DFT results

With PBE+SOC, we obtain for hexagonal SrPtSb (P-6m2) a density of states within about 0.2 eV of the Fermi level of 0.493 states/eV per atom and a mean Fermi velocity of 5.954 10⁵ m/s.
With DFT-PBEsol, we obtain for rhombohedral WCu (R-3m) (constrained to the WNi lattice) a density of states within about 0.2 eV of the Fermi level of 0.616 states/eV per atom and a mean Fermi velocity of 5.660 10⁵ m/s.
Calculations on tetragonal MgAlCH (P4/mmm) (+0.75% strain applied along the [110] axis) with DFT-PBE yield a density of states within about 0.2 eV of the Fermi level of 0.104 states/eV per atom.
Calculations on hexagonal Au2AlSn (P-6m2) (-1.5% strain applied along the [0001] axis) with PW91 yield a density of states within about 0.2 eV of the Fermi level of 0.295 states/eV per atom, a mean Fermi velocity of 10.48 10⁵ m/s, an energy relative to the unstrained cell of 1.758 meV/atom and a uniaxial stress, positive in tension of -1.783 GPa.
With DFT (LDA), we obtain for hexagonal MoReS4 (P-6m2) (under 2 GPa pressure) a density of states within about 0.2 eV of the Fermi level of 0.512 states/eV per atom.
With DFT-r2SCAN, we obtain for Cu (Fm-3m) a density of states within about 0.2 eV of the Fermi level of 0.286 states/eV per atom, a mean Fermi velocity of 11.39 10⁵ m/s, a shear modulus (Hill average) of 57.44 GPa, a Young's modulus (Hill average) of 154.2 GPa, an elastic constant C11 of 200.8 GPa and an elastic constant C12 of 143.7 GPa. In the lab, Cu (Fm-3m) shows a shear modulus of 45.5 GPa (polycrystal, 293 K), a Young's modulus of 120 GPa (fcc), a C11 of 168.4 GPa (fcc) and a C12 of 121 GPa (single crystal, 300 K).
Calculations on fcc iridium with SCAN yield a density of states within about 0.2 eV of the Fermi level of 0.775 states/eV per atom and a mean Fermi velocity of 8.918 10⁵ m/s.
With DFT (LDA), we obtain for trigonal NbMo2 (P-3m1) (constrained to the WMo2 lattice) a density of states within about 0.2 eV of the Fermi level of 0.512 states/eV per atom and a mean Fermi velocity of 8.395 10⁵ m/s.
Calculations on ReNiAs (F-43m) with DFT-PBEsol yield a density of states within about 0.2 eV of the Fermi level of 1.297 states/eV per atom and a mean Fermi velocity of 1.868 10⁵ m/s.
Calculations on BiVTe4 (P2/m) with PBE+D3(BJ) yield a density of states within about 0.2 eV of the Fermi level of 0.609 states/eV per atom, a spin polarisation near the Fermi level of 33.46 % and a largest spin moment on one atom of 1.143 μB.
With DFT-r2SCAN, we obtain for WPb2 (P6222) a density of states within about 0.2 eV of the Fermi level of 0.502 states/eV per atom.
With DFT-PBE, we obtain for tetragonal TiVO4 (I-4m2) (+1% equibiaxial strain in (110)) a density of states within about 0.2 eV of the Fermi level of 0.510 states/eV per atom, a spin polarisation near the Fermi level of 96.07 % and a largest spin moment on one atom of 1.090 μB.